Computed values

[PBEsol] Si: the Si(001) surface with 2 F added, structure 9bbb54: net change in energy since the start = -0.41 eV